Simulation summary

According to DFT-LDA, orthorhombic Ge1 Si3(010) in Pmc21 (20.1 Å slab, dangling bonds saturated with H) has a calculated bandgap of 0.5 eV.